When In3Cd2NaBa6 in Immm, No. 71 is calculated with DFT (r2SCAN) (remark: doubtful: it includes the strain energy of another functional's geometry), the ΔH_mix relative to Ba2CdIn (Fm-3m) and Ba2NaIn (Fm-3m) is -9.902 meV atom⁻¹.

We ran BEEF-vdW on Ba6Na2CdIn3 in Immm (remark: doubtful: it includes the strain energy of another functional's geometry) and found that its ΔH_mix relative to Ba2CdIn (Fm-3m) and Ba2NaIn (Fm-3m) is -5.343 meV atom⁻¹.